DFT results

* triclinic C18H12ClN3O3 (space group P-1), under 8 GPa: rVV10 (remark: without LO-TO splitting) highest-frequency Γ mode without LO–TO splitting 3301 cm⁻¹
* triclinic SnZnCu2Se2Te2 (space group P1): PBEsol unit-cell edge length a 5.872 Å, b 5.881 Å, c 7.167 Å, crystal density 5.952 g cm⁻³, mean nearest-neighbour distance 2.466 Å